Computed values

zinc-blende GaAs in F-43m, Cu_Ga-Se_As pair, lowest-energy structure taken separately for each charge by r2SCAN -> acceptor ionization energy (1-/0) 0.18 eV, pressure coefficient of ε(0/-1) − EV -2 meV/GPa, ∂(E_CBM − ε(0/-1))/∂P 113 meV/GPa
4H-SiC in P63mc, V_Si-F_i pair, lowest-energy structure taken separately for each charge by r2SCAN (remark: the spin is unsure; its two charges lie on unlike sites or axes; not checked against measurements) -> transition level ε(2-/1-) measured from the VBM 2.25 eV, pressure coefficient of ε(-1/-2) − EV 11 meV/GPa, ∂(E_CBM − ε(-1/-2))/∂P -8 meV/GPa
wurtzite AlN in P63mc, Cl on N's site, net spin 1 μB at charge +1 and 0 μB at charge 0, in a metastable form at charge 0 by HISS (remark: this method missed its lab check) -> transition level ε(0/1+) measured from the VBM 5.81 eV, donor ionization energy (0/1+) 0.80 eV
InAl7N8 in Cm, Sc on Al's site, an ordered alloy, on the 2a site with 4 N neighbours at a mean 1.91 Å by r2SCAN with HSE06 band edges + a polaron self-interaction correction (remark: less sure for a partly filled d or f shell; may be too deep; a charge may not be stable; the host's gap may be too narrow) -> transition level ε(0/1+) measured from the VBM 0.11 eV, donor ionization energy (0/1+) 4.42 eV
cristobalite-like GeSe2 in I-42d, point defect Fe_i by DD-RSH-CAM (remark: a lower state may be missing; less sure for a partly filled d or f shell; this method missed its lab check) -> transition level ε(0/2+) measured from the VBM 1.82 eV, transition level ε(0/2+) measured down from the CBM 1.03 eV
stibnite Sb2S3 in Pnma, Al on Sb's site, on the 4c site with 5 S neighbours at a mean 2.70 Å by HSE06 (remark: a charge may not be stable; a lower state may be missing) -> transition level ε(2-/0) measured from the VBM 1.57 eV, transition level ε(2-/0) measured down from the CBM 0.27 eV
rhombohedral BaTiO3 in R3m, point defect Au_Ti by r2SCAN with HSE06 band edges (remark: spin-orbit coupling matters here, and is left out; less sure for a partly filled d or f shell; a charge may not be stable; the host's gap is unsure) -> transition level ε(0/1+) measured from the VBM 1.77 eV, donor ionization energy (0/1+) 2.19 eV, acceptor ionization energy (1-/0) 1.88 eV, transition level ε(1-/0) measured down from the CBM 2.08 eV
CuAu-I ordered In0.5Ga0.5As in P-4m2, point defect Pt_Ga, ordered alloy, lowest-energy configuration for each charge state by DD-r2SCAN (remark: not checked against measurements) -> acceptor ionization energy (1-/0) 0.50 eV, pressure coefficient of ε(0/-1) − EV -2 meV/GPa, ∂(E_CBM − ε(0/-1))/∂P 101 meV/GPa
HfSiO4 in I41/amd, Ti_Hf-H_i pair, lowest-energy structure taken separately for each charge by r2SCAN (remark: not checked against measurements) -> transition level ε(0/1+) measured from the VBM 2.93 eV, pressure coefficient of ε(+1/0) − EV 26 meV/GPa, ∂(E_CBM − ε(+1/0))/∂P -2 meV/GPa
zinc-blende GaP in F-43m, point defect Cu_Ga, M_tot = 1 μ_B at q = -1, M_tot = 0 μ_B at q = -2 by r2SCAN (remark: this method missed its lab check) -> transition level ε(2-/1-) measured from the VBM 0.66 eV, transition level ε(2-/1-) measured down from the CBM 1.19 eV
c-Si, Al_Si-C_i pair, M_tot = 0 μ_B at q = +1, M_tot = 1 μ_B at q = 0, metastable state at q = +1 by DD-r2SCAN (remark: the same atoms are lower as another defect; one charge would lose its carrier to a band) -> transition level ε(0/1+) measured from the VBM -0.12 eV, donor ionization energy (0/1+) 1.27 eV
rutile TiO2, point defect Ru_Ti, M_tot = 2 μ_B at q = +2, M_tot = 3 μ_B at q = +1 by HSE06 (remark: depends on the cell's size; the host itself traps this carrier about as well) -> transition level ε(1+/2+) measured from the VBM 0.50 eV, transition level ε(1+/2+) measured down from the CBM 2.92 eV
clausthalite (PbSe), point defect H_Se by DD-RSH-CAM + a hydrogenic model with r2SCAN's band mass (remark: spin-orbit coupling matters here, and is left out; this method missed its lab check) -> transition level ε(0/1+) measured from the VBM 0.54 eV, donor ionization energy (0/1+) 0.00 eV
corundum (Al2O3), point defect Ag_i, M_tot = 1 μ_B at q = +2, M_tot = 0 μ_B at q = +1 by r2SCAN (remark: the same atoms are lower as another defect; this method missed its lab check) -> transition level ε(1+/2+) measured from the VBM 1.29 eV, transition level ε(1+/2+) measured down from the CBM 5.86 eV
an adatom of Al on free-standing monolayer SnSe (puckered) by rev-vdW-DF2 (remark: a carrier spreads over the cell; one charge is never the lowest in HSE06 (negative U); its spin or shape changed in this method; such values missed their lab check) -> transition level ε(0/1+) measured from the VBM 0.82 eV, donor ionization energy (0/1+) 0.19 eV, ε(+1/0) vs. vacuum -3.72 eV, acceptor ionization energy (1-/0) 1.07 eV, transition level ε(1-/0) measured down from the CBM -0.05 eV, ε(0/-1) vs. vacuum -3.47 eV
YAG (Y3Al5O12) in Ia-3d, point defect Pd_Y by HSE06 (remark: less sure for a partly filled d or f shell; the carriers may be the host's own; a charge may not be stable; the host's gap may be too narrow) -> transition level ε(1+/2+) measured from the VBM 0.43 eV, transition level ε(1+/2+) measured down from the CBM 5.86 eV, transition level ε(3-/2-) measured from the VBM 5.86 eV, transition level ε(3-/2-) measured down from the CBM 0.42 eV